First-principles data

r²SCAN predicts that Cu-site Pb in copper(I) chromite [Cmcm, orthorhombic] (1 in 8) (remark: doubtful) has a net spin magnetization integrated over the cell of 0.000 μ_B and a maximum spin magnetic moment on a single atom of 2.647 μ_B.